Calculated properties

With r2SCAN+rVV10, we obtain for a shorted metal-ferroelectric-metal structure of Pca2_1 Hf₀.₅Zr₀.₅O₂(001) with Ti-terminated TiN(111) as top and bottom electrodes (8 cation planes thick, ordered alloy, rock-salt TiN strained to fit the film, single domain, polarization counted from cubic fluorite, with Sn in place of all the outermost cations at its top interface, polarized toward the top interface, at the interface that the polarization points away from) (remark: not checked against measurements; an interface reacted) a number of contacts from film Hf to electrode Ti, normalized by interface area of 12.6 per nm², a smallest interatomic separation between film-side Hf and electrode-side Ti of 2.96 Å and an average length of interfacial contacts between Hf atoms of the film and Ti atoms of the electrode of 3.42 Å.